With PBE0-D3(BJ)//ωB97X-D3(BJ), we obtain for the gas-phase ion-pair formation e⁻ + Ir(O2CH)3 → Ir(O2CH)2⁺ + O2CH⁻ + e⁻ (remark: not checked against measurements) a thermochemical threshold energy at 0 K of 8.49 eV.
With r²SCAN-D4//ωB97X-D3(BJ), we obtain for the gas-phase dissociative ionization e⁻ + BCl2(NMe2) → BCl(NMe2)⁺ + Cl + 2 e⁻ (remark: not checked against measurements) a thermochemical threshold energy at 0 K of 11.55 eV.
Calculations on the gas-phase dissociative ionization e⁻ + ZnMe2(NH3) → ZnMe(NH3)⁺ + CH3 + 2 e⁻ with CCSD(T)//ωB97X-D3(BJ) (remark: not checked against measurements) yield a thermochemical threshold energy at 0 K of 8.16 eV.
With B2GP-PLYP-D3(BJ)//ωB97X-D3(BJ), we obtain for the gas-phase dissociative electron attachment e⁻ + W(CO)2(PH3) → W(CO)2⁻ + PH3 (remark: not checked against measurements) a thermochemical threshold energy at 0 K of 0.68 eV.
With B2GP-PLYP-D3(BJ)//ωB97X-D3(BJ), we obtain for dissociative electron attachment to gas-phase Nb(O)H yielding O⁻ and NbH (remark: not checked against measurements) a thermochemical threshold energy at 0 K of 6.42 eV.
Calculations on the gas-phase dissociative ionization e⁻ + HSO2 → S(O)H⁺ + O + 2 e⁻ with CCSD(T)//ωB97X-D3(BJ) (remark: not checked against measurements) yield a thermochemical threshold energy at 0 K of 13.64 eV.
With ωB97M-V//ωB97X-D3(BJ), we obtain for the Bi⁺ + OH⁻ ion-pair channel in electron collisions with gas-phase Bi(OH) (remark: not checked against measurements; an atom's spin-orbit lowering may be too small) a thermochemical threshold energy at 0 K of 8.27 eV.
Calculations on the gas-phase dissociative ionization e⁻ + P(NMe2) → P + NMe2⁺ + 2 e⁻ with r²SCAN-D4//ωB97X-D3(BJ) (remark: not checked against measurements; a ground state's spin is unsure; the ion is taken intact, though it has a lower isomer) yield a thermochemical threshold energy at 0 K of 11.28 eV.
With r²SCAN-D4//ωB97X-D3(BJ), we obtain for the gas-phase ion-pair formation e⁻ + CoCp(CO)(PH3) → Co(CO)(PH3)⁺ + Cp⁻ + e⁻ (remark: not checked against measurements) a thermochemical threshold energy at 0 K of 8.37 eV.
With B2GP-PLYP-D3(BJ)//ωB97X-D3(BJ), we obtain for dissociative electron attachment to gas-phase MoH2Cl yielding Cl⁻ and MoH2 (remark: not checked against measurements) a thermochemical threshold energy at 0 K of 0.47 eV.
With B2GP-PLYP-D3(BJ)//ωB97X-D3(BJ), we obtain for the gas-phase dissociative ionization e⁻ + SiEtF → SiEt + F⁺ + 2 e⁻ (remark: not checked against measurements) a thermochemical threshold energy at 0 K of 23.61 eV.
Calculations on the gas-phase dissociative ionization e⁻ + SiMe2(OH)2 → SiMe(OH)2 + CH3⁺ + 2 e⁻ with B2GP-PLYP-D3(BJ)//ωB97X-D3(BJ) (remark: not checked against measurements) yield a thermochemical threshold energy at 0 K of 13.73 eV.
With B2GP-PLYP-D3(BJ)//ωB97X-D3(BJ), we obtain for the gas-phase dissociative electron attachment e⁻ + GaCl2(NEtMe) → GaCl(NEtMe)⁻ + Cl (remark: not checked against measurements) a thermochemical threshold energy at 0 K of 2.04 eV.
With B2GP-PLYP-D3(BJ)//ωB97X-D3(BJ), we obtain for the gas-phase ion-pair formation e⁻ + Mo(Me-amd)2 → Mo(Me-amd)⁺ + Me-amd⁻ + e⁻ (Me-amd: N,N'-dimethylacetamidinato) (remark: not checked against measurements) a thermochemical threshold energy at 0 K of 8.40 eV.
With PBE0-D3(BJ)//ωB97X-D3(BJ), we obtain for the gas-phase dissociative electron attachment e⁻ + SnMe(NMe2)2 → SnMe(NMe2) + NMe2⁻ (remark: not checked against measurements) a thermochemical threshold energy at 0 K of 0.62 eV.
With CCSD(T)//ωB97X-D3(BJ), we obtain for the gas-phase dissociative electron attachment e⁻ + GeHMe2Cl → GeMe2Cl + H⁻ (remark: not checked against measurements) a thermochemical threshold energy at 0 K of 2.87 eV.
With B2GP-PLYP-D3(BJ)//ωB97X-D3(BJ), we obtain for dissociative electron attachment to gas-phase RhCl(NH2) yielding Rh(NH2)⁻ + Cl (remark: not checked against measurements; a ground state's spin is unsure) a thermochemical threshold energy at 0 K of 2.74 eV.
With B2GP-PLYP-D3(BJ)//ωB97X-D3(BJ), we obtain for dissociative electron attachment to gas-phase SiH2BrI yielding Br⁻ and SiH2I (remark: not checked against measurements) a thermochemical threshold energy at 0 K of 0.58 eV.
Calculations on the gas-phase dissociative electron attachment e⁻ + SiH3(SH) → SiH2(SH) + H⁻ with ωB97M-V//ωB97X-D3(BJ) (remark: not checked against measurements) yield a thermochemical threshold energy at 0 K of 3.07 eV.
Calculations on the gas-phase ion-pair formation e⁻ + PI → P⁺ + I⁻ + e⁻ with CCSD(T)//ωB97X-D3(BJ) (remark: not checked against measurements) yield a thermochemical threshold energy at 0 K of 9.56 eV.
With PBE0-D3(BJ)//ωB97X-D3(BJ), we obtain for dissociative ionization of gaseous SiH(OSiH3) by electron impact to give SiH, rearranged SiH3O⁺ and 2 outgoing electrons (remark: not checked against measurements) a thermochemical threshold energy at 0 K of 11.36 eV.
Calculations on the gas-phase ion-pair formation e⁻ + MoF2Cl4 → MoF2Cl3⁺ + Cl⁻ + e⁻ with ωB97M-V//ωB97X-D3(BJ) (remark: not checked against measurements) yield a thermochemical threshold energy at 0 K of 7.13 eV.
Calculations on the gas-phase dissociative electron attachment e⁻ + GaCl2(dmae) → GaCl2⁻ + dmae (dmae: 2-dimethylaminoethoxo) with r²SCAN-D4//ωB97X-D3(BJ) (remark: not checked against measurements) yield a thermochemical threshold energy at 0 K of 1.43 eV.
With ωB97M-V//ωB97X-D3(BJ), we obtain for the gas-phase dissociative ionization e⁻ + SbH2Ph → SbH2⁺ + Ph + 2 e⁻ (remark: not checked against measurements) a thermochemical threshold energy at 0 K of 11.44 eV.
With PBE0-D3(BJ)//ωB97X-D3(BJ), we obtain for the gas-phase reaction e + C2H5Br → CH2BrCH2⁺ + H + 2e with rearrangement of the fragment ion (parent molecule: bromoethane) a thermochemical threshold energy at 0 K of 11.72 eV.
Calculations on the reaction AlF3(CO)(g) + e⁻ → AlF2(CO)⁺(g) + F(g) + 2e⁻ with B2GP-PLYP-D3(BJ)//ωB97X-D3(BJ) (remark: not checked against measurements) yield a thermochemical threshold energy at 0 K of 14.20 eV.
With B2GP-PLYP-D3(BJ)//ωB97X-D3(BJ), we obtain for the gas-phase dissociative electron attachment e⁻ + SiMe2(OSiMe3)2 → CH3Si(O)(CH3)OSi(CH3)3 + SiMe3⁻ (parent molecule: octamethyltrisiloxane) (remark: not checked against measurements) a thermochemical threshold energy at 0 K of 5.19 eV.
Calculations on the ionizing collision of an electron with a free RuBr2(CO)4 molecule producing RuBr(CO)4 + Br⁺ + 2e with ωB97M-V//ωB97X-D3(BJ) (remark: not checked against measurements) yield a thermochemical threshold energy at 0 K of 14.37 eV.
With CCSD(T)//ωB97X-D3(BJ), we obtain for the gas-phase dissociative electron attachment e⁻ + ReO2Me → ReO2⁻ + CH3 (remark: not checked against measurements; some of this molecule's thresholds have a large triples correction) a thermochemical threshold energy at 0 K of 0.92 eV.
Calculations on the ionizing collision of an electron with a free BH2Br molecule producing BH2 + Br⁺ + 2e with ωB97M-V//ωB97X-D3(BJ) (remark: not checked against measurements) yield a thermochemical threshold energy at 0 K of 16.25 eV.
Calculations on the F⁻ + WF2(OH)⁺ ion-pair channel of gas-phase WF3(OH) under electron impact with PBE0-D3(BJ)//ωB97X-D3(BJ) (remark: not checked against measurements; a ground state's spin is unsure) yield a thermochemical threshold energy at 0 K of 9.79 eV.
Calculations on the reaction Ni(PF3)(g) + e⁻ → Ni(g) + PF3⁺(g) + 2e⁻ with CCSD(T)//ωB97X-D3(BJ) (remark: not checked against measurements; some of this molecule's thresholds have a large triples correction) yield a thermochemical threshold energy at 0 K of 13.13 eV.